First-principles data

compound, symmetry, case, method, remark, result, expt.
NbTa₆C₇, "Immm, No. 71", +2% biaxial strain in the (010) plane, r²SCAN, -, average DOS within approximately ±0.4 eV of the Fermi level 0.323 states/eV per atom; average in-plane stress (tensile positive) 15.02 GPa, -
PtS₂, "P3̄m1, No. 164", -1% biaxial strain in the (0001) plane, GFN1-xTB (tight binding), -, minimum optical phonon frequency ω_min at the Γ point (imaginary modes negative) -273.8 cm-1, -
Al₅Cu₂NiRh₂, "C2/m, No. 12", -0.8% uniaxial strain along [010], GGA-PBEsol, -, maximum distance from Rh to its first-shell neighbors 3.042 Å; mean strain normal to the load axis 0.214 %, -
CoAl, P-6m2, -, GGA-PBE, -, volume per atom 12.3 Å³ per atom, -
Co₆TiMgC₂, "P4/mmm, No. 123", +1% uniaxial strain along [100], GGA-PBEsol, -, volume per atom 10.3 Å³ per atom, -
B2 CoFe, Pm-3m, -, TPSS, doubtful, Fermi-surface average of v_F 3.720 10⁵ m/s, -
tetragonal TiPbO₃, -, +3% uniaxial strain along [110], GGA-PBEsol, doubtful, static k value 320.9, "unstrained TiPbO3 (perovskite, P4mm): static permittivity = 200 (approximate value)"
ScLuSi₂O₇, "C2, No. 5", -, GGA-PBEsol, -, formation enthalpy -3.26 eV atom⁻¹, -